Calculated properties

At the MS-B86bl level, a (010)-oriented surface of HgAg$_{2}$GeSSe$_{3}$ (Cm, monoclinic) (16.6 Å film) (remark: doubtful: it includes the strain energy of another functional's geometry) shows a surface energy of 0.11 J/m².

According to HSE06, the (100) surface of TiPt8 (I4/mmm) (4.1 Å film) (remark: doubtful: it includes the strain energy of another functional's geometry) has a surface energy of 2.39 J/m².

According to PBEsol, a (10-11)-oriented surface of Zn$_{7}$Ta$_{6}$ (R-3m, rhombohedral) (12.8 Å film) has a surface energy of 2.63 J/m².

At the HSE12s level, a (010)-oriented surface of Ga$_{3}$Ag$_{3}$Ca (P2$_{1}$/m, monoclinic) (10.9 Å film) (remark: doubtful: it includes the strain energy of another functional's geometry) shows a surface energy of 0.73 J/m².

According to r²SCAN+D3(BJ)-ATM, a (111)-oriented surface of RhO$_{2}$ (Pa-3, cubic) (8.3 Å film) has a surface energy of 1.75 J/m².

According to vdW-DF3-opt1, a (110)-oriented surface of NbTi$_{8}$ (I4/mmm, tetragonal) (6.1 Å film) (remark: doubtful: it includes the strain energy of another functional's geometry) has a surface energy of 1.84 J/m².

According to r2SCAN, a (001)-oriented surface of Ga$_{6}$AuRu$_{5}$ (Immm, orthorhombic) (12.7 Å film) has a surface energy of 1.87 J/m².

According to MACE-MPA-0 (machine-learned potential), the (110) surface of HfTiMoNi (F-43m) (6.6 Å film) has a surface energy of 1.94 J/m².

At the PBEsol+D3(BJ) level, a (111)-oriented surface of Sn$_{2}$Ca$_{6}$O (Fm-3m, cubic) (22.5 Å film) (remark: doubtful: it includes the strain energy of another functional's geometry) shows a surface energy of 1.17 J/m².

According to r2SCAN, a (110)-oriented surface of Al$_{5}$Cu$_{4}$Rh (P4/m, tetragonal) (13.9 Å film) has a surface energy of 1.67 J/m².

According to r²SCAN+D3(BJ)-ATM, a (100)-oriented surface of AlPt$_{7}$Ge$_{2}$ (I4/mmm, tetragonal) (6.0 Å film) has a surface energy of 1.89 J/m².

At the SOGGA level, a (110)-oriented surface of Sn$_{4}$AgSb$_{5}$ (I4/mmm, tetragonal) (12.0 Å film) (remark: doubtful: it includes the strain energy of another functional's geometry) shows a surface energy of 0.40 J/m².